1. tetragonal Zr₄NbN₄ (#87): vdW-DF3-opt2 density of states within about 0.2 eV of the Fermi level 0.355 states/eV per atom
2. Pt3Te2 (R32): HSE06 hybrid DFT density of states within about 0.2 eV of the Fermi level 0.251 states/eV per atom
3. Nb2Co3Al3 (P4mm): AM05 density of states within about 0.2 eV of the Fermi level 0.720 states/eV per atom
4. tetragonal BaPt₂Sb₂ (#139): SG4 density of states within about 0.2 eV of the Fermi level 0.444 states/eV per atom